DFT results

Q: What does MACE-MPA-0 (machine-learned potential) give for Lu3CuSnSe7 [P63] (remark: doubtful)?
A: The formation energy from the elements is -1.2 eV per atom.

Task: estimate the DFT-PBEsol result for rhombohedral TiPbH<sub>4</sub> [R-3m, no. 166].
Answer: density of states within about 0.2 eV of the Fermi energy 0.305 states/eV per atom

Q: What does r²SCAN+D3(BJ) give for monoclinic KCl<sub>2</sub> [C2/m, no. 12]?
A: The min. NN distance for K is 3.084 Å.

Task: estimate the SevenNet-0+D3(BJ) (machine-learned potential) result for α-CO [P213].
Answer: average volume per atom 24 Å3/atom

Task: estimate the SG4 result for monoclinic HfSn<sub>2</sub>S<sub>4</sub>Se<sub>2</sub> [C2/m, no. 12] (remark: doubtful: the gap is so narrow that the bands may be inverted).
Answer: effective mass of electrons 0.94 m₀

Q: What does PET-MAD-S 1.6 (machine-learned potential) give for tetragonal ZnSnPb<sub>2</sub>S<sub>4</sub> [P4/mmm, no. 123]?
A: The Voigt–Reuss–Hill shear modulus is 23.85 GPa, the Young's modulus E in the Hill approximation is 62.13 GPa, the single-crystal elastic constant C11 is 88.24 GPa, the single-crystal elastic constant C12 is 52.85 GPa, the single-crystal elastic constant C13 is 22.24 GPa and the single-crystal elastic constant C33 is 101.8 GPa.

Task: estimate the DFT-PBEsol result for trigonal CoMgK<sub>2</sub>H<sub>6</sub> [P-3m1, no. 164] (under 7.5 GPa pressure).
Answer: average volume per atom 11 Å3/atom

Task: estimate the MS-B86bl result for rhombohedral Zr<sub>6</sub>CAs [R-3, no. 148].
Answer: density of states within about 0.2 eV of the Fermi energy 0.624 states/eV per atom